DFT results

formula  system  theory  work function [eV]  shortest distance from the first layer to substrate Nb [Å]  Bader charge per atom of the first layer [e]  magnitude of the top layer's Hirshfeld spin moment per atom [μB]
epitaxial Zn strained to the in-plane lattice of Nb(110)  1 ML coverage  r2SCAN+rVV10  4.49  2.71  -0.23  0.00